{"compound": "am-InGaZnO₄", "system": "O atom (bonded to 3 In and 1 Zn; 2.61 Å from the defect) at an O vacancy (charge 0; the missing O was bonded to 3 In and 1 Ga; nearest metals Ga at 1.4 Å, In at 1.9 Å, In at 2.2 Å, In at 2.6 Å and Ga at 3.4 Å)", "method": "DFT (r2SCAN)", "remark": "such values missed their lab check; a learned potential made the glass", "¹⁷O C_Q [MHz]": 1.57, "quadrupolar asymmetry parameter ηQ": 0.60}